hybrid DFT (HSE06) gives CsRbLi4AsP (space group Pmm2) an average distance from P to its 6 nearest neighbors of 2.544 Å. DFT (r2SCAN) gives Ta3Nb3As3SbP2 (space group C2) an average distance from P to its 6 nearest neighbors of 2.592 Å and an average distance from Sb to its 6 nearest neighbors of 2.697 Å. DFT (r2SCAN) gives La2Ni4AsPN2 (space group Amm2) an average distance from P to its 6 nearest neighbors of 2.309 Å. DFT (r2SCAN) gives Ta3Nb3As3Sb2P (space group C2) an average distance from P to its 6 nearest neighbors of 2.620 Å and an average distance from Sb to its 6 nearest neighbors of 2.743 Å.